Computed values

- hydroxylated α-Al2O3(0001), with 15.3 bridging OH per nm², Al atom (bonded to 3 N, and to O of the surface) of intact adsorbed Al(NMe2)3, coverage 0.73 per nm²: r2SCAN on r2SCAN+rVV10 geometries ground-state q_Bader(Al) 2.43 e, q_Bader(Al) with the core hole (hole charge included) 2.78 e, screening electrons gained by the adsorbate with the core hole (Bader count, which overstates charge transfer) 0.18